DFT results

When the reaction O-[C6H12BO2]* + HfCl4 → O-HfCl3* + [C6H12BO2]Cl at a full inhibitor layer of pinacolborane (bound by HBpin + H* → BC6H12O2* + H2; 3.3 per nm²) on a-HfO2 with an OH site density of 6.7 sites/nm² (slab cell with a surface area of 1.19 nm²) is calculated with rev-vdW-DF2//r2SCAN+rVV10 (remark: not checked against measurements; a surface atom is drawn up, over an unknown barrier; includes a rearrangement of the surface; one patch of a glass that a learned potential made; other bonds change too), the ΔE_rxn (separated reactants → adsorbed products) is 0.01 eV and the overall energy change of reaction from isolated reactants to isolated products is -0.03 eV.